According to optB88-vdW//rev-vdW-DF2, splitting of CH2C(C)O* into co-products CH2* and CCO* on the (10-11) face of ruthenium (remark: not checked against measurements) has a ΔE_rxn (species adsorbed separately) of -0.26 eV.
At the harmonic transition-state theory on rev-vdW-DF2 level, the reaction SiH3OC(CH3)(CHC(CH3)(O))* → SiH2OC(CH3)(CHC(CH3)(O))* + H* on Ni/Si-terminated NiSi(111) (remark: this method missed its lab check on barriers; a lower, chelated state may have been missed; the barrier may be too low, as DFT didn't follow the whole path) shows a log10 kf(200 °C) in s⁻¹ of 11.3, a log10 kf(300 °C) in s⁻¹ of 11.4 and a log10 kf(400 °C) in s⁻¹ of 11.6.
At the transition-state theory with Eckart tunneling on r2SCAN-D4//ωB97X-D3(BJ) level, the gas-phase reaction NH3 + cyclo[OSiH2OSiH2] → NH2SiH2OSiH2OH (second reactant: a molecular model of a siloxane ring of two Si; surface modeled: silica) (remark: not checked against measurements) shows a log10 rate constant (cm3 molecule-1 s-1, 100 °C, high-P limit) of -17.7, a log10 rate constant (cm3 molecule-1 s-1, 200 °C, high-P limit) of -16.7, a log10 rate constant (cm3 molecule-1 s-1, 300 °C, high-P limit) of -16.0 and a log10 rate constant (cm3 molecule-1 s-1, 400 °C, high-P limit) of -15.5.
At the r2SCAN+rVV10 level, a (10-10) slab in vacuum with 6 cation layers cleaved from bulk wurtzite ZnO (space group P6_3mc) (2×1 cell, with 1 × (3 O replaced by 2 N) on each face per 34 Å² cell) (remark: not checked against measurements) shows a ⟨M–N⟩ bond length of 4-coordinated surface N atoms of 1.89 angstrom, a ⟨q_Bader⟩ of surface N_4c of -1.44 e, a ⟨M–O⟩ bond length of 3-coordinated surface O atoms of 1.89 angstrom and a ⟨q_Bader⟩ of surface O_3c of -1.21 e.
According to scalar-relativistic Hartree-Fock, an isolated pair of neutral Kr and Ag atoms (lowest electronic state found, relative to the separate atoms) (remark: not checked against measurements) has an interaction potential at an internuclear distance of 2.2 Å of 2.125 eV, an interaction potential at an internuclear distance of 2.4 Å of 1.186 eV, an interaction potential at an internuclear distance of 2.6 Å of 0.705 eV, an interaction potential at an internuclear distance of 2.8 Å of 0.442 eV and an interaction potential at an internuclear distance of 3 Å of 0.287 eV.
At the LDA level, an antiparallel bilayer of ZrS2 on GaSe midway between AbbA BaC and AbbA CbA stacking (sites lettered from the bottom, anions in capitals, strained to a common lattice) (remark: not checked against measurements) shows a ΔE vs. AbbA BaC stacking of 2.98 meV per unit cell, an interlayer distance between facing atomic planes of 3.057 angstrom and a potential step (top vacuum minus bottom vacuum) of -130.7 mV.
According to r2SCAN, an O atom (bonded to 1 In and 1 Ga; to 1 In and 2 Ga without the defect; 3.39 Å from the defect) at an O vacancy (charge +2; the missing O was bonded to 1 In and 2 Ga; nearest metals In at 1.9 Å, Ga at 2.0 Å, Ga at 2.1 Å, In at 3.3 Å and In at 3.4 Å) in amorphous InGaO_x (In/Ga = 1/2) (remark: not checked against measurements; a learned potential made the glass; includes a lasting rearrangement of the glass; without the cell's charged background, about 0.2 eV higher per unit of positive charge; with the core hole its sign may differ) has an O 1s binding energy shift in the initial-state approximation, relative to the O mean in the pristine film of -0.26 eV and an initial-state O 1s core-level shift (CLS) from the same atom's binding energy in the pristine structure of -0.45 eV.
According to PBEsol ΔSCF on r2SCAN+rVV10 geometries, a surface O atom (bonded to H and 2 Al, and to Zn of the adsorbate; donating 2 H bonds to O; level with the adsorbate-free surface's top heavy atom; one of 2 alike) beside intact adsorbed ZnCl2 on hydroxylated α-Al2O3(0001) termination with 15.3 μ-OH/nm² (adsorbate coverage of 0.73 per nm²) (remark: its lab check passed, but had no case like this) has an O 1s binding energy (referenced to the vacuum level of the adsorbate-free surface, calibrated to one measured line) of 535.98 eV and a XPS chemical shift of O 1s from the substrate component of 1.64 eV.
At the HSE06 level, H interstitial in amorphous In-Sn-O (In:Sn = 9:1) (simulation cell of 153 atoms, sample ID 5) (remark: a learned potential made the glass; the activation energy is too high, to judge by measurements) shows a percolation barrier for migration, referenced to the deepest site, charge +1 of 1.07 eV.
At the rev-vdW-DF2 level, the CH2CHCHC adsorbate on the Al/Ni-terminated NiAl(110) facet shows a closest C(ads)–Ni(surf) contact of 1.91 angstrom, a closest C(ads)–Al(surf) contact of 2.13 angstrom, a maximum C-C bond length within the adsorbate of 1.45 angstrom and a longest carbon-hydrogen bond length in the adsorbate of 1.10 angstrom.
According to r2SCAN, an O atom (bonded to 3 In and 1 Zn at 2.00 to 2.18 Å) in amorphous InGaZnO_x (In/Ga/Zn molar ratio 5/1/3) (pristine, quenched model 2) (remark: such values missed their lab check; a learned potential made the glass) has an oxygen-17 quadrupolar coupling C_Q of 2.20 MHz and an EFG asymmetry parameter η of 0.50.
At the ωB97M-V/C-PCM//B3LYP-D4 with no outer waters and a literature proton hydration energy level, the aqueous equilibrium [Sc(HO2)(H2O)5]²⁺ ⇌ [Sc(HO2)(OH)(H2O)4]⁺ + H⁺ (ligand, in any protonation state: peroxide) (remark: the same calculation in ωB97M-V/SMD missed its lab check) shows an ionisation constant pKa at 25 °C of -0.2.